First-principles data

| Compound | Space group | Theory | Occupation n_5p per Sn atom | Sn 5p-band center vs. EF (occupied states) [eV] |
|---|---|---|---|---|
| Sr2NiCu3Sn4 | P-4m2, #115 | r²SCAN | 3.3 | -2.71 |